Calculated properties

- ordered TaW0.5Mo0.5 in P4/mmm, no. 123: r2SCAN+SOC average volume per atom 16.7 Å³ per atom
- ordered GaTe0.5Se0.5 in R-3m, no. 166: PET-OMAD-S (machine-learned potential) average volume per atom 22.2 Å³ per atom